intermetallic Au<sub>3</sub>InGa<sub>2</sub> [P2<sub>1</sub>/m] / r²SCAN / formation energy per atom -0.18 eV/atom
BaRh5P2 [Immm] / r²SCAN / formation energy per atom -0.73 eV/atom
Th3AuC [Cmcm] / r²SCAN / formation energy per atom -0.51 eV/atom
Cs<sub>2</sub>F<sub>5</sub>KORu [I4mm] / r²SCAN / formation energy per atom -2.53 eV/atom
EuI3 [Cmcm] / r²SCAN+rVV10 / formation energy per atom -1.41 eV/atom
scandium silver carbide Sc<sub>3</sub>AgC [Imma] / r²SCAN / formation energy per atom -0.47 eV/atom
Ni(IO<sub>3</sub>)<sub>2</sub>·2H<sub>2</sub>O [Pbca] / r²SCAN+rVV10 / formation energy per atom -0.78 eV/atom; vs experiment: formation enthalpy -263.9 kcal/mol for Ni(IO3)2(H2O)2, or -0.7629 eV/atom (β, 298 K)
I8NaTl2U [P2/m] / r²SCAN+U / formation energy per atom -0.89 eV/atom
lithium thallium strontium oxide LiTlSrO<sub>3</sub> [P2<sub>1</sub>/m] / r²SCAN / formation energy per atom -1.84 eV/atom
intermetallic Sc<sub>4</sub>NiRh<sub>2</sub>Zn [R-3m] / r²SCAN / formation energy per atom -0.73 eV/atom
intermetallic TiFe<sub>6</sub>Ga [P4/mmm] / r²SCAN / formation energy per atom -0.09 eV/atom
intermetallic VPd<sub>14</sub>Al [P4/mmm] / r²SCAN / formation energy per atom -0.24 eV/atom
AgCsTe3Ti [P21/m] / r²SCAN+rVV10 / formation energy per atom -0.82 eV/atom
intermetallic YRh<sub>4</sub>Bi [F-43m] / r²SCAN / formation energy per atom -0.39 eV/atom
rubidium ytterbium fluoride Rb<sub>3</sub>YbF<sub>6</sub> [P2<sub>1</sub>/c] / r²SCAN / formation energy per atom -3.44 eV/atom
nickel rhodium antimonide Ni<sub>2</sub>RhSb<sub>6</sub> [P-31m] / r²SCAN / formation energy per atom -0.26 eV/atom